At the r2SCAN+rVV10 level, the reaction Zr(NMe2)4 → Zr(NMe2)3* + NMe2* (dissociative adsorption) on clean ZnO(10-10) (wurtzite) (surface cell area 1.34 nm²) (remark: crowded by its periodic images; the saddle covers only a later part of the step) shows a R(Zr-O) in the transition-state geometry, new bond of 2.13 Å, a R(N-Zn) in the transition-state geometry, new bond of 1.93 Å, a TS bond length of the Zr–N bond that is cleaved of 2.97 Å and a lower bound on the imaginary vibrational wavenumber of the transition state of 42 1/cm.